Crystal & Space group & Case & Functional & Remark & Result & expt. \\
\hline
t-ZrO2 & - & -1.2% equibiaxial strain in (110) & HSE06@PBE & - & computed minimum direct band gap 6.085 eV & ZrO2 (tetragonal, P42/nmc): smallest direct gap 5.87 eV (film, nanostructure, 5 nm layers in Al2O3 nanolaminate, Al2O3 absorption subtracted, optical transmission and reflection) \\
CdMnTe2 & P4/mmm & - & SevenNet-l3i5 (machine-learned potential) & not the ground state & θ_D from the mean sound velocity 205.0 K & - \\
BaSrRu2O6 & Amm2 & - & GGA-PBEsol & - & maximum first-shell Sr–neighbour separation r_max 2.599 Å & - \\
TiTe2 & - & two-dimensional crystal & WC & - & N(E) within ~0.2 eV of E_F 0.475 states/eV per atom & - \\
InGaAlP3 & P3m1 & - & GGA-PBEsol & - & heat of formation -0.4 eV/atom & - \\
SnSi2Ge3 & Cm & Imm2 order & HSE06@PBE & - & computed band gap 0.8 eV & - \\
RuSe2 & Pa-3 & - & r²SCAN & - & computed minimum direct band gap 0.676 eV & - \\
Ge2NF & Aem2 & - & rev-vdW-DF2 & - & unit-cell edge length a 7.728 Å; b-axis lattice constant 5.474 Å; cell length c 5.597 Å; ρ 5.001 g/cm^3; mean NN distance 2.004 Å; shortest Ge nearest-neighbour distance 1.945 Å & - \\